First-principles data

We ran LDA+U on CuIrS2 (copper iridium sulfide) (space group P2_1/m, monoclinic) and found that its atomic volume is 17.7 Å³ per atom.
We ran GGA-PBEsol on Ag3NbS2TeSe (space group Cm, monoclinic) (remark: doubtful) and found that its electron effective mass m* is 1.14 mₑ.
We ran HISS+SOC on Li2Hg2PSb (space group R3m, rhombohedral) (uniaxially strained by -1.5% along [1-100]) and found that its E(ε) − E(0) is 1.061 meV per atom and its tension-positive uniaxial stress is -1.082 GPa.
We ran r²SCAN+rVV10 on SnZrSiGeO7 (space group P1, triclinic) (remark: doubtful) and found that its directional harmonic mean hole mass ⟨1/m_h*⟩⁻¹ is 2.107 mₑ.
We ran HSE on LaCuO2 (lanthanum copper oxide) (space group P6_3/mmc, hexagonal) (+1% biaxial strain parallel to (0001), zero out-of-plane strain) and found that its calculated smallest direct gap is 3.949 eV.
When NbVAl6 intermetallic (space group P4/mmm, tetragonal) is calculated with r²SCAN+SOC, the atomic volume is 15.1 Å³ per atom.
We ran GGA-PBEsol on Li2Ga2Se3Te (space group C2, monoclinic) (+2% isotropic strain within the (010) plane) (remark: without LO-TO splitting) and found that its ω_max(Γ) is 334 cm⁻¹.
We ran PET-OMAD-S (machine-learned potential) on TiOsIrIn intermetallic (space group F-43m, cubic) and found that its polycrystalline P-wave velocity is 4.942 km/s, its aggregate shear-wave velocity V_S is 2.603 km/s and its Debye temperature derived from elastic moduli is 348.1 K.